First-principles data

Compound & Symmetry & Theory & Total (electronic + ionic) dielectric constant \\
\hline
monoclinic Na$_4$Ti$_3$OsO$_{12}$ & Pc, #7 & DFT-r2SCAN & 77.9 \\
tetragonal NaZnP & P4/nmm, #129 & DFT-r2SCAN & 15.8 \\
orthorhombic Li$_4$(CN$_2$)F$_2$ & Pmna, #53 & DFT-HSE06 & 5.2 \\
ScPO4·2H2O & P21/c & DFT-r2SCAN & 6.5 \\
NbO2(ClO2) & P21 & r²SCAN+D4 & 35.0 \\
rhombohedral Cs$_2$RbAu$_3$P$_2$ & R$\bar{3}$m, #166 & r²SCAN+rVV10 & 12.4 \\
SrMgF4 & Cmc21 & DFT-r2SCAN & 10.2 \\
trigonal Tl$_2$S & P31m, #157 & r²SCAN+rVV10 & 27.9 \\